r2SCAN on r2SCAN+rVV10 geometries gives a surface Ru atom (bonded to 3 H and 9 Ru, and to Si of the adsorbate; 0.1 Å above the adsorbate-free surface's top heavy atom) beside intact adsorbed SiH3(NEt2) on Ru(0001) surface with a monolayer of hydrogen adsorbed at fcc hollow sites (coverage 0.99 per nm²) a ground-state partial charge on Ru from Bader analysis of 0.20 e and a net Bader charge of the core-ionized ruthenium atom, core-hole charge included of -0.10 e.